{"formula": "PrPt4B", "sg": "P6/mmm", "xc": "DFT-r2SCAN", "remark": "metallic, and in good metals electrons carry most of the heat", "bulk over shear modulus": 2.76, "longitudinal sound speed [km/s]": 4.32, "transverse sound speed [km/s]": 2.13, "mean sound speed [km/s]": 2.40, "Debye temperature [K]": 280, "minimum lattice thermal conductivity [W/(m K)]": 0.73}
{"formula": "C4H12AlN", "sg": "P2_1/c", "xc": "r2SCAN+rVV10", "bulk over shear modulus": 2.00, "longitudinal sound speed [km/s]": 3.65, "transverse sound speed [km/s]": 2.00, "mean sound speed [km/s]": 2.23, "Debye temperature [K]": 322, "minimum lattice thermal conductivity [W/(m K)]": 1.0}